Calculated properties

cobalt(221) in Fm-3m, miscut from (111), without reconstruction
functional: r2SCAN+rVV10 on rescaled PBEsol geometries
remark: not checked against measurements
surface energy: 3.0 J/m2
lab value: Co (Fm-3m): mean surface energy = 2.282 J/m² (high temperature, near melting point)

titanium nitride(331) in Fm-3m, unreconstructed, vicinal to Ti-terminated (111), lowest-energy step-edge termination (PBEsol, midway chemical potentials), least-coordinated atom Ti with 3 neighbours, 0.67 excess N atoms per period relative to bulk and terraces
functional: DFT-PBEsol
remark: not checked against measurements
surface energy (chemical potentials midway between the pure elements' limits): 3.2 J/m2

a free-standing (010) film of 6 cation layers cut from polar orthorhombic (Pca21) ZrO2, polar axis c, with 2 NH3 taken up on each face per 27 Å² cell
functional: one-shot HSE06 on r2SCAN+rVV10 orbitals and geometries
remark: not checked against measurements
surface energy (mean of both faces, relative to the crystal and free NH3 at 0 K): 0.6 J/m2
energy relative to the bulk monoclinic (P21/c) phase and free NH3 at 0 K: 224.2 meV per cation

a free-standing (11-20) film of 9 cation layers cut from hexagonal (P-3m1) La2O3, indexed on a 3.9 × 3.9 × 6.1 Å cell, bare
functional: PBEsol on r2SCAN+rVV10 geometries
remark: not checked against measurements
surface energy (mean of both faces): 1.1 J/m2
energy relative to the bulk hexagonal (P-3m1) phase: 307.7 meV per cation
magnitude of the difference between its faces' vacuum levels: 0.00 eV

unsupported orthorhombic GeO2(001) film (α-PbO2 type, Pbcn, 6 cation layers), Miller indices referred to a 4.3 × 5.3 × 4.8 Å cell, 2×1 surface cell, 2 HF adsorbed per 46 Å² cell on each surface
functional: PBEsol on r2SCAN+rVV10 geometries
remark: not checked against measurements
surface energy (mean of both faces, relative to the crystal and free HF at 0 K): 0.2 J/m2
energy relative to the bulk rutile (P42/mnm) phase and free HF at 0 K: 157.3 meV per cation
energy of the crystal that it was cut from relative to the bulk rutile (P42/mnm) phase: 98.0 meV per cation
energy change from the bare film (per HF taken up, negative if favorable): -1.402 eV

tungsten(312) in Im-3m, miscut from (211), without reconstruction
functional: r2SCAN+rVV10 on rescaled PBEsol geometries
remark: not checked against measurements
surface energy: 4.2 J/m2
lab value: W (Im-3m): mean surface energy = 2.8 J/m² (crystal-vapor)

substrate-free SnO2 film (tetragonal rutile, P42/mnm) with (110) orientation and 4 layers of cations, 2×1 cell, 1 × (O → 2 F) on each face, 43 Å² cell
functional: r2SCAN on r2SCAN+rVV10 geometries
remark: not checked against measurements
surface energy (mean of both faces, relative to the crystal and free HF and H2O at 0 K): 0.5 J/m2
energy relative to the bulk rutile (P42/mnm) phase and free HF and H2O at 0 K: 171.1 meV per cation
energy change from the bare film (per O replaced by 2 F, taking up HF and giving off H2O, negative if favorable): -2.129 eV
magnitude of the difference between its faces' vacuum levels: 0.00 eV

isolated slab with 8 metal-atom layers built from bulk P42/nmc HfO2 in the (112) orientation, planes indexed using lattice constants 3.6, 3.6, 5.2 Å, after adsorption of 2 H2O on each face of the 36 Å² cell
functional: LDA on r2SCAN+rVV10 geometries
remark: the same calculation in r2SCAN+rVV10 missed its lab check; it may have no barrier to the lower form; only metastable
surface energy (mean of both faces, relative to the crystal and free H2O at 0 K): 0.0 J/m2